[rev-vdW-DF2] reaction MoCp2* + H* → Mo(Cp)* + CpH* on Si-terminated Mo5Si3(110) (remark: the saddle is only one stage's, and another may be higher; the barrier may be far too high, as the path may not begin at the reactant's lowest pose; DFT didn't follow the whole path; the saddle is mainly another motion than the bond's breaking): Mo–C distance in the transition state, breaking bond = 2.28 Å, C–H distance in the transition state, forming bond = 1.10 Å, TS imaginary mode frequency with a frozen slab (absolute value) = 42 cm⁻¹, net Bader charge on the adsorbate in the activated complex = -0.16 e, change in forward activation energy on including zero-point energy = 0.09 eV